First-principles data

According to r²SCAN, an O atom (bonded to 2 In, 1 Ga and 1 Zn; 3.09 Å from the defect) at interstitial H (charge +1; as a hydroxyl; nearest metals Ga at 2.5 Å, Zn at 2.5 Å, Zn at 2.7 Å, Ga at 2.7 Å and Ga at 2.8 Å) in amorphous InGaZnO4 (remark: not checked against measurements; a learned potential made the glass; includes a lasting rearrangement of the glass; without the cell's charged background, about 0.2 eV higher per unit of positive charge; with the core hole its sign may differ) has an O 1s binding energy shift in the initial-state approximation, relative to the O mean in the pristine film of 0.16 eV and an initial-state ΔBE(O 1s) vs. the same atom without the defect of 0.11 eV.